DFT results

Calculations on Hf1 Rb4 S4 (space group I-42m, tetragonal) (under 2 GPa pressure) with HSE06 yield a computed Eg of 3.55 eV.
With LDA, we obtain for Pt4S6SeTe (space group P3m1) (remark: doubtful: it includes the strain energy of another functional's geometry) an enthalpy of formation of -0.46 eV atom⁻¹.